DFT results

crystal  symmetry  system  functional  result
orthorhombic TiPd  Pmma  on the lattice of TiAg  DFT-HSE06  density of states within about 0.2 eV of the Fermi energy 0.846 states/eV per atom; ⟨vF⟩ 3.323 10⁵ m/s
orthorhombic TiIr  Cmmm  +1.5% biaxial strain in the (001) plane  optB86b-vdW  density of states within about 0.2 eV of the Fermi energy 0.815 states/eV per atom; ⟨vF⟩ 3.468 10⁵ m/s; strain energy per atom 8.704 meV atom⁻¹; mean in-plane normal stress in the tension-positive convention 6.384 GPa
MgTi4SnC2  P-6m2  -  r2SCAN+rVV10  density of states within about 0.2 eV of the Fermi energy 0.421 states/eV per atom
monoclinic LaGaZn  C2/m  -  vdW-DF-cx  density of states within about 0.2 eV of the Fermi energy 0.525 states/eV per atom
ZnZr2N  R3m  on the lattice of MgZr2N  DFT-r2SCAN  density of states within about 0.2 eV of the Fermi energy 0.578 states/eV per atom; ⟨vF⟩ 3.596 10⁵ m/s; direction-averaged Drude plasma frequency 3.764 eV; ab-plane unscreened plasma frequency 4.027 eV; Drude plasma energy ħω_p along the c axis 3.175 eV; product of resistivity and electron mean free path, averaged over directions 14.39 10⁻¹⁶ Ω m²
orthorhombic Hf3NbCN3  Amm2  -  DFT-HSE06  density of states within about 0.2 eV of the Fermi energy 0.233 states/eV per atom
laitakarite (Bi4Se2S)  -  at 4.5 GPa  HISS  density of states within about 0.2 eV of the Fermi energy 0.054 states/eV per atom
tetragonal Zr2MoAg  P4/mmm  -  SCAN  density of states within about 0.2 eV of the Fermi energy 0.783 states/eV per atom; ⟨vF⟩ 4.069 10⁵ m/s
Zr6WPt  I4/mmm  -2.4% uniaxial strain along [110]  DFT-HSE06  density of states within about 0.2 eV of the Fermi energy 0.814 states/eV per atom; strain energy per atom 6.522 meV atom⁻¹; σ_uniaxial (tensile > 0) -4.350 GPa
trigonal ZnSnSe  P3m1  -  DFT-PBEsol  density of states within about 0.2 eV of the Fermi energy 0.345 states/eV per atom; ⟨vF⟩ 8.363 10⁵ m/s; shear modulus (VRH average) 26.23 GPa; modulus of elasticity (Hill average) 68.43 GPa; elastic stiffness constant C11 93.35 GPa; elastic stiffness constant C12 29.95 GPa
orthorhombic TiIrRhPt  Pmmm  -3% uniaxial strain along [100]  DFT-PBEsol  density of states within about 0.2 eV of the Fermi energy 0.457 states/eV per atom; ⟨vF⟩ 5.592 10⁵ m/s; strain energy per atom 12.74 meV atom⁻¹; σ_uniaxial (tensile > 0) -9.636 GPa
orthorhombic SbAu3  Pmmn  -  AM05  density of states within about 0.2 eV of the Fermi energy 0.374 states/eV per atom